A neutral In vacancy in In5SnSb3Te in P1 (In-rich) was studied in r2SCAN, where its formation energy equals 2.2 eV. cubic Li2PtSb in F-43m was studied in r²SCAN+rVV10, where its volume equals 16 Å³/atom. Within the study of a defect (r²SCAN+rVV10, against HSE06's band edges), O on Se's site in AgMg2InSe4 in Cm is found to have a defect's formation energy in mid-gap, under the growth that favours it of 1.26 eV. The (7 0 1) face of tetragonal PrPt2Zn4 in P4_2/mnm was studied in r2SCAN, where its work function equals 3.6 eV. triclinic Ca7SnTa12O38 in P1 (no spin) was studied in r²SCANh, where its volume equals 14 Å³/atom. Within r2SCAN, the (10-11) face of hexagonal Sc3Ni2Al4 in P-6 (no spin) is found to have a surface energy of 1.8 J/m2. CaLu2S4 in Pnma (start: r²SCAN) was studied in GW (G₀W₀@r²SCAN), where its calculated band gap equals 3.1 eV. Within r²SCAN+rVV10, AgBiMo2O8 in C2/m is found to have a magnetic moment of 0.0 μB/atom. Within r2SCAN, orthorhombic BaGa2O3S in Imm2 is found to have a volume of 17 Å³/atom. Within r²SCAN+rVV10, the (1 1 0) face of tetragonal KBa8Ag7Te8F8 in I-4m2 is found to have a surface energy of 0.7 J/m2. The (10-10) face of hexagonal Sc4AlN3 in P6_3/mmc was studied in r²SCAN+rVV10, where its surface energy equals 1.7 J/m2. Within r2SCAN, Ca3Al2N4 in C2/c is found to have a calculated band gap of 3.0 eV.